Calculated properties

We ran r2SCAN on Ga4Al3 (C2/m) and found that its reflectance (450 nm) is 90 %, its reflectance (550 nm) is 90 %, its reflectance (633 nm) is 90 % and its reflectance (650 nm) is 89 %.